Rh8CuAu (P4/m) was studied in DFT (LDA) (remark: doubtful: it includes the strain energy of another functional's geometry), where its Rh4Cu–Rh4Au mixing energy (I4/m endmembers as reference) equals 1.738 meV atom⁻¹.